r²SCAN predicts that K<sub>2</sub>CdPbO<sub>4</sub> (potassium cadmium lead oxide) (I-42m) has a CBM effective mass of 0.40 m0.